Computed values

Q: What does r2SCAN give for Sc2Rh5GeB2 (space group P4/mbm)?
A: The average QTAIM atomic volume of Sc is 9.7 Å³, the average QTAIM atomic volume of Rh is 16.5 Å³, the average QTAIM atomic volume of Ge is 13.9 Å³ and the average QTAIM atomic volume of B is 7.7 Å³.

Task: estimate the r2SCAN result for LaIr₃Ga₂ (space group P6/mmm).
Answer: mean Bader charge on lanthanum atoms 1.68 e, mean Bader charge on iridium atoms -0.92 e and mean Bader charge on gallium atoms 0.54 e

Task: estimate the r2SCAN result for CaCeCuS₄ (space group P2₁/m).
Answer: computed Eg 0.00 eV

Task: estimate the r2SCAN result for HfPd₆Cu (space group P4/mmm).
Answer: imaginary dielectric function ε2 (interband only) at 3 eV 19 and imaginary dielectric function ε2 (interband only) at 5 eV 7.1

Task: estimate the r2SCAN result for TiFeIrSn (space group F4̄3m).
Answer: magnetic moment 0.00 Bohr magnetons per atom

Q: What does r2SCAN give for CuGa₅S₈ (space group C2)?
A: The mean Bader charge on copper atoms is 0.54 e, the mean Bader charge on gallium atoms is 1.30 e and the mean Bader charge on sulfur atoms is -0.88 e.

Q: What does r2SCAN give for AgAu₈Ge₂ (space group C2/m)?
A: The mean atomic volume is 18.3 A^3/atom.

Task: estimate the r2SCAN+rVV10 result for La₄Ir₂Se (space group R3̄m).
Answer: N_5d(EF) of La in states/(eV·La atom) 0.37, N_4f(EF) of La in states/(eV·La atom) 0.034, N_5d(EF) of Ir in states/(eV·Ir atom) 0.056 and N_4p(EF) of Se in states/(eV·Se atom) 0.023

Q: What does r2SCAN give for CrRh4Ir (space group Cmmm)?
A: The intensity reflection coefficient at 450 nm is 72 %, the intensity reflection coefficient at 550 nm is 74 %, the intensity reflection coefficient at 633 nm is 75 % and the intensity reflection coefficient at 650 nm is 75 %.

Task: estimate the r2SCAN result for Hf2TiNiRh2Al3 (space group Amm2).
Answer: computed Eg 0.00 eV

Q: What does r2SCAN give for Ba₂AgGa (space group P2₁/m)?
A: The stiffness coefficient c11 is 40.2 GPa, the stiffness coefficient c12 is 11.5 GPa, the stiffness coefficient c13 is 19.8 GPa, the stiffness coefficient c22 is 50.4 GPa, the stiffness coefficient c23 is 17.2 GPa and the stiffness coefficient c33 is 38.8 GPa.

Task: estimate the r2SCAN result for Nb₂NiRh₂ (space group C2/m).
Answer: N_4d(EF) of Nb in states/(eV·Nb atom) 0.99, N_3d(EF) of Ni in states/(eV·Ni atom) 0.86 and N_4d(EF) of Rh in states/(eV·Rh atom) 0.49